Computed values

## tetragonal PNO (No. 81)
r2SCAN results
volume: 12.5 A^3/atom

## tetragonal Al8NP7 (No. 115), at 6 GPa
AM05 results
volume: 18.0 A^3/atom

## orthorhombic RbBa2TaO5 (No. 71), -0.8% biaxial strain in the (010) plane
r²SCAN+D3(BJ) results
minimum optical phonon frequency ω_min at the Γ point (imaginary modes negative): 62.21 cm^-1
direction-averaged optical dielectric constant: 3.886
mean long-wavelength refractive index: 1.971

## tetragonal AgCuCdSiTe4 (No. 82)
LDA results
E_f: -0.11 eV per atom